Simulation summary

[PET-MAD-S 1.6 (machine-learned potential)] As3PSi2Zn2 (No. 5), substitutional tellurium impurity at the phosphorus site (Te_P), 1 of 4 replaced: ΔE_sub = 0.95 eV
[HSE06 hybrid DFT] Ca2Nb4Ir3Pt (Amm2) (remark: doubtful: the cell and its end members may not have kept one structure): energy relative to the composition-weighted average of CaNb2Ir2 and CaNb2Pt2 in their I4/mmm forms = -13.03 meV/atom
[DFT (PBEsol)] (11-20) Al2InN4Sc surface (No. 156), t_film = 6.6 Å: electron affinity (EA) = 3.32 eV
[HSE06 hybrid DFT] Al2AsSb (No. 8): DOS near E_F (about ±0.4 eV) = 0.244 states/eV per atom
[PBEsol+DMFT] CrTaTi (No. 74): largest long-lived d-shell local moment in the paramagnetic state = 0.231 μB, largest instantaneous d-electron local moment = 1.999 μB, quasiparticle mass enhancement = 1.159
[MS0] (100) Pt2ScSi2 surface (No. 129), t_film = 11.6 Å: DOS near E_F (about ±0.2 eV) = 0.460 states/eV per atom
[r2SCAN+rVV10] A15 Fe (Pm-3n), (001) surface, 11.6 Å film: DOS near E_F (about ±0.2 eV) = 0.737 states/eV per atom, spin polarization ratio near the Fermi energy = -66.12 %, highest spin magnetic moment among all atomic sites = 3.092 μB
[r2SCAN meta-GGA] Al2NiO4 (No. 141): DOS near E_F (about ±0.4 eV) = 0.431 states/eV per atom, spin polarization ratio near the Fermi energy = -100 %, highest spin magnetic moment among all atomic sites = 1.643 μB
[DFT (PBEsol)] (100) NbO5V surface (No. 129), t_film = 10.2 Å: ionization potential = 7.29 eV
[optPBE-vdW] Ag2KO4Rb (No. 38): formation energy per atom = -0.86 eV atom⁻¹
[PET-OMat-S (machine-learned potential)] Pd2Si2Zr (No. 36), neutral zirconium vacancy (V_Zr), 30-atom simulation cell, with respect to the elemental phases: formation energy = 3.02 eV
[r2SCAN meta-GGA] Co5Te6 (R-3), (10-11) surface, 5.4 Å film: surface energy σ = 0.51 J/m^2